{"formula": "Ca5Ge3", "sg": "I4/mcm", "xc": "v2-sregTM", "remark": "doubtful: the average over energy may be far from the value at the Fermi level itself, and can even change the other way", "mean density of states in a window of roughly ±0.4 eV centred on EF [states/eV per atom]": 0.521}
{"formula": "hexagonal Mg14NiSn intermetallic", "sg": "P-6m2", "case": "B_i⁰ defect, 32-atom supercell", "xc": "DFT (PBEsol)", "mean density of states in a window of roughly ±0.4 eV centred on EF [states/eV per atom]": 0.395}
{"formula": "tetragonal hafnium telluride Hf5Te4", "sg": "I4/m", "case": "La_Hf defect (12-fold site), 1 in every 15 substituted", "xc": "hybrid DFT (HSE06)", "mean density of states in a window of roughly ±0.4 eV centred on EF [states/eV per atom]": 0.465}
{"formula": "hexagonal scandium manganese arsenide Sc6MnAs2", "sg": "P-62m", "xc": "DFT (r2SCAN)", "mean density of states in a window of roughly ±0.4 eV centred on EF [states/eV per atom]": 0.769}
{"formula": "cubic La3Pt3Bi4 intermetallic", "sg": "I-43d", "case": "Hf_La defect, 16.7% Hf substitution", "xc": "LDA (VWN)", "mean density of states in a window of roughly ±0.4 eV centred on EF [states/eV per atom]": 0.722}
{"formula": "triclinic Y6Ge2Se3S", "sg": "P-1", "case": "V_Y⁰ defect (next to 3 Ge and 3 Se), 36-atom supercell", "xc": "r2SCAN+SOC", "mean density of states in a window of roughly ±0.4 eV centred on EF [states/eV per atom]": 0.241}
{"formula": "rhombohedral titanium gallium fluoride TiGaF6", "sg": "R-3", "case": "V_Ga⁰ defect, 32-atom supercell", "xc": "DFT (r2SCAN)", "remark": "doubtful: the run may have ended in a false, metastable or unconverged electronic or spin state", "mean density of states in a window of roughly ±0.4 eV centred on EF [states/eV per atom]": 0.305, "spin polarization near EF [%]": 41.63}
{"formula": "orthorhombic La5As4Sb", "sg": "Immm", "case": "Te_As defect (site 1 of 2), 1 in every 12 substituted", "xc": "hybrid DFT (HSE06)", "mean density of states in a window of roughly ±0.4 eV centred on EF [states/eV per atom]": 0.120}
{"formula": "tetragonal Ta5Mo3 intermetallic", "sg": "P4/mmm", "case": "V_Mo⁰ defect (site 1 of 2), 32-atom supercell", "xc": "hybrid DFT (HSE06)", "mean density of states in a window of roughly ±0.4 eV centred on EF [states/eV per atom]": 0.722}
{"formula": "trigonal strontium aluminum silicide SrAlSi2", "sg": "P-3m1", "case": "Sn_Al defect, 12.5% Sn substitution", "xc": "DFT (r2SCAN)", "mean density of states in a window of roughly ±0.4 eV centred on EF [states/eV per atom]": 0.182}
{"formula": "WCo", "sg": "P63/mmc", "case": "Ni substituting for Co, 1 in 18", "xc": "DFT (PBEsol)", "mean density of states in a window of roughly ±0.4 eV centred on EF [states/eV per atom]": 0.930}
{"formula": "orthorhombic Ti2Ru intermetallic", "sg": "Fmmm", "xc": "DFT (r2SCAN)", "mean density of states in a window of roughly ±0.4 eV centred on EF [states/eV per atom]": 0.972}